Calculations on a C atom (in C2H5Zn; bonded to 3 H and C) of reacted ZnEt2 (split into C2H5Zn (on N) and C2H5 (on Si)) on bare β-Si3N4(10-10) (coverage 0.76 per nm²) with r2SCAN ΔSCF on r2SCAN+rVV10 geometries (remark: not checked against measurements; other products may be lower) yield a ΔE_B(C 1s) versus C bonded to 3 H and C in ZnEt2 vapour of -0.48 eV, an initial-state part of the C 1s shift (relative to C bonded to 3 H and C in gaseous ZnEt2) of 0.53 eV and a final-state (screening) component of the C 1s core-level shift relative to C bonded to 3 H and one C neighbour in gaseous diethylzinc of -1.01 eV. Calculations on a C atom (in a molecule with no bond to the surface; bonded to 2 H and 2 C; one of 2 alike) of intact adsorbed Ru(EtCp)2 on hydroxylated α-Al₂O₃(0001) termination with 15.3 μ-OH/nm² (coverage 0.73 per nm²) with r2SCAN ΔSCF on r2SCAN+rVV10 geometries (remark: not checked against measurements) yield a core-level C 1s binding-energy shift (relative to C bonded to 2 H and 2 C in gaseous Ru(EtCp)2) of -0.74 eV, an initial-state part of the C 1s shift (relative to C bonded to 2 H and 2 C in gaseous Ru(EtCp)2) of -0.14 eV and a final-state (screening) part of the C 1s shift (relative to C bonded to 2 H and 2 C in gaseous Ru(EtCp)2) of -0.60 eV. Calculations on a C atom (in CH3; bonded to 3 H, and to Si of the surface) of reacted ZnMe2 (split into CH3Zn (on Ge) and CH3 (on Si)) on H-terminated Si₀.₅Ge₀.₅(100)-(2×1) (one H per dimer atom) (coverage 0.82 per nm²) with HSE06 ΔSCF on r2SCAN+rVV10 geometries (remark: not checked against measurements; one random arrangement of the alloy; other products may be lower) yield a core-level C 1s binding-energy shift (relative to C bonded to 3 H and Zn in gaseous ZnMe2) of -0.57 eV. Calculations on a C atom (bonded to 3 H, and to Hf of the surface) of intact adsorbed InMe3 on fluorinated (-111) surface of monoclinic HfO₂ with 18.3 F atoms per nm² (coverage 0.76 per nm²) with r2SCAN ΔSCF on r2SCAN+rVV10 geometries (remark: not checked against measurements; the surface is metastable, as it has a lower form; partly dissociated, with a bond stretched by over 18%; at best metastable, as a reacted form is lower; a bond of the surface opens) yield a ΔE_B(C 1s) relative to gas-phase TMIn (C bound to 3 H and In) of 0.62 eV, an initial-state contribution to the C 1s core-level binding-energy shift relative to C bonded to 3 H and In in gaseous InMe3 of 1.86 eV and a screening contribution to the C 1s binding-energy shift relative to C bonded to 3 H and In in trimethylindium vapour of -1.24 eV. Calculations on a C atom (bonded to 2 C and Co, and to Cu of the surface) of intact adsorbed dicobalt hexacarbonyl tert-butylacetylene on clean Cu(111) (coverage 0.67 per nm²) with PBEsol ΔSCF on r2SCAN+rVV10 geometries (remark: not checked against measurements; partly dissociated, with a bond stretched by over 18%) yield a core-level C 1s binding-energy shift (relative to C bonded to 2 C and 2 Co in gaseous CCTBA, after adding the adsorbate-free surface's work function) of -2.10 eV. Calculations on a C atom (bonded to H, O and 2 C; C-O 1.42 Å, C-C 1.52 Å) of intact adsorbed Hf(OiPr)4 on clean Ru(0001) (coverage 0.63 per nm²) with r2SCAN ΔSCF on r2SCAN+rVV10 geometries (remark: not checked against measurements; a charge-transfer final state, so the main line may lie higher) yield a core-level C 1s binding-energy shift (relative to C bonded to H, O and 2 C in gaseous Hf(OiPr)4, after adding the adsorbate-free surface's work function) of -0.33 eV and a final-state (screening) part of the C 1s shift (relative to C bonded to H, O and 2 C in gaseous Hf(OiPr)4, after adding the adsorbate-free surface's work function) of -1.50 eV. With r2SCAN ΔSCF on r2SCAN+rVV10 geometries, we obtain for a C atom (in C8H19HfN2; bonded to H, N, C and Hf) of the adsorbed product of the step O-Hf(NEt2)3* → O-Hf(NEt2)(NEtCHMe)* + HNEt2 (earlier: Hf(NEt2)4 binds at O-H and loses NEt2 as HNEt2) on α-cristobalite SiO2(101) with 4.9 single silanols per nm² (coverage 0.61 per nm²) (remark: not checked against measurements; the product may have lower forms) a core-level C 1s binding-energy shift (relative to C bonded to 2 H, N and C in gaseous Hf(NEt2)4, a mean over 8 such atoms) of -1.89 eV, an initial-state part of the C 1s shift (relative to C bonded to 2 H, N and C in gaseous Hf(NEt2)4, a mean over 8 such atoms) of -0.89 eV and a final-state (screening) part of the C 1s shift (relative to C bonded to 2 H, N and C in gaseous Hf(NEt2)4, a mean over 8 such atoms) of -1.00 eV. Calculations on a C atom (bonded to H, O and C, and to O of the surface) of intact adsorbed benzaldehyde on hydroxylated monoclinic ZrO2(-111), with 4.5 bridging OH per nm² (coverage 0.75 per nm²) with PBEsol ΔSCF on r2SCAN+rVV10 geometries (remark: not checked against measurements; a bond of the surface opens) yield a core-level C 1s binding-energy shift (relative to C bonded to H, O and C in gaseous benzaldehyde) of -0.48 eV. Calculations on a C atom (in C9H21O3Ti; bonded to 3 H and C; one of 6 alike) of the adsorbed product of the step O-H* + Ti(OiPr)4 → O-Ti(OiPr)3* + iPrOH on amorphous Ta2O5 with 4.7 OH per nm² (coverage 0.79 per nm²) with PBEsol ΔSCF on r2SCAN+rVV10 geometries (remark: not checked against measurements; one small patch, and a learned potential made the glass; the surface is metastable, as it has a lower form; the product may have lower forms) yield a core-level C 1s binding-energy shift (relative to C bonded to 3 H and C in gaseous Ti(OiPr)4) of -0.71 eV. With PBEsol ΔSCF on r2SCAN+rVV10 geometries, we obtain for a C atom (in C11H24N3Zr; bonded to 3 H and N; C-N 1.45 Å; one of 2 alike) of reacted ZrCp(NMe2)3 (turned into C11H24N3Zr (with H from the slab, on O)) on (OH + H)/Si(100)-(2×1) (one pair per dimer, all OH on one side of the row) (coverage 0.85 per nm²) (remark: not checked against measurements; the surface is metastable, as it has a lower form; other products may be lower) a shift in C 1s binding energy from that of C bonded to 3 H and N in tris(dimethylamido)cyclopentadienylzirconium vapour of -1.54 eV. Calculations on a Ga–vacancy defect pair (Ga_Si–V_C) in 4H-SiC (4H polytype, charge -1, on the C site with 4 Si at 1.89 Å and the Si site with 4 C at 1.89 to 1.90 Å, atom: C with 3 Si at 1.85 to 1.89 Å and 1 Ga at 2.08 Å, 2.1 Å from the defect) with r2SCAN ΔSCF (remark: such values missed their lab check) yield a C 1s XPS chemical shift vs. the equivalent site in the defect-free crystal of -0.67 eV, a C 1s XPS chemical shift vs. the mean of all carbon sites in the defect-free crystal of -0.65 eV, an initial-state component of the carbon 1s XPS chemical shift, referenced to the same crystallographic site in the defect-free host of -0.45 eV and a core-hole screening component of the carbon 1s XPS chemical shift vs. the same crystallographic site in the defect-free crystal of -0.22 eV. With r2SCAN ΔSCF on HSE06 geometries, we obtain for a C atom (bonded to 4 Si at 1.86 to 1.92 Å; 2.4 Å from the defect's centre; 3.3 Å into the 4H-SiC from the interface at the C face (000-1) of 4H-SiC) at interstitial H (charge -1; 2.1 Å into the 4H-SiC from the interface at the C face (000-1) of 4H-SiC) in a stack of nitrided SiO₂ on the (0001) and (000-1) faces of 4H-SiC (remark: atoms' shifts narrowly missed their lab check; one small model of the interface) a C 1s binding energy shift with respect to the same atom without the defect of -0.71 eV. Calculations on a C atom (in a molecule with no bond to the surface; bonded to 3 H and N; one of 6 alike) of intact adsorbed HfCp(NMe2)3 on bare MgO(100) (coverage 0.71 per nm²) with r2SCAN ΔSCF on r2SCAN+rVV10 geometries (remark: not checked against measurements) yield a ΔE_B(C 1s) relative to C bound to one N and 3 H in gaseous (C5H5)Hf[N(CH3)2]3 of -0.29 eV, a C 1s BE shift (initial-state only, vs. C bound to 3 H and N in CpHf(NMe2)3 gas) of 0.67 eV and a final-state (relaxation) contribution to the C 1s binding-energy shift vs C bound to 3 H and one N in gaseous CpHf(NMe2)3 of -0.96 eV. Calculations on a C atom (bonded to 2 H and 2 C) of intact adsorbed Si(nPr)(OMe)3 on hydroxylated anatase TiO2(001), with 4.7 terminal OH per nm² (coverage 0.78 per nm²) with r2SCAN ΔSCF on r2SCAN+rVV10 geometries (remark: not checked against measurements; the real surface's full reconstruction is left out) yield a core-level C 1s binding-energy shift (relative to C bonded to 2 H and 2 C in gaseous Si(nPr)(OMe)3) of -0.56 eV, an initial-state part of the C 1s shift (relative to C bonded to 2 H and 2 C in gaseous Si(nPr)(OMe)3) of 0.57 eV and a final-state (screening) part of the C 1s shift (relative to C bonded to 2 H and 2 C in gaseous Si(nPr)(OMe)3) of -1.13 eV. Calculations on a C atom (in C4CoO4; bonded to O and Co; C-O 1.14 Å, C-Co 1.79 Å; one of 2 alike) of reacted Co2(CO)8 (split into 2 × C4CoO4 (on Co and Si)) on pristine CoSi₂(111) terminated by a complete Si–Co–Si triple layer (coverage 0.91 per nm²) with RPBE ΔSCF on r2SCAN+rVV10 geometries (remark: not checked against measurements; other products may be lower) yield a core-level C 1s binding-energy shift (relative to C bonded to O and Co in gaseous Co2(CO)8, a mean over 6 such atoms, after adding the adsorbate-free surface's work function) of -2.40 eV. With r2SCAN ΔSCF on r2SCAN+rVV10 geometries, we obtain for a C atom (bonded to 3 C and Ru) of intact adsorbed Ru(EtCp)2 on bare W(110) (coverage 0.88 per nm²) (remark: not checked against measurements; partly dissociated, with a bond stretched by over 18%) a core-level C 1s binding-energy shift (relative to C bonded to 3 C and Ru in gaseous Ru(EtCp)2, after adding the adsorbate-free surface's work function) of -0.33 eV, an initial-state part of the C 1s shift (relative to C bonded to 3 C and Ru in gaseous Ru(EtCp)2, after adding the adsorbate-free surface's work function) of 1.77 eV and a final-state (screening) part of the C 1s shift (relative to C bonded to 3 C and Ru in gaseous Ru(EtCp)2, after adding the adsorbate-free surface's work function) of -2.10 eV.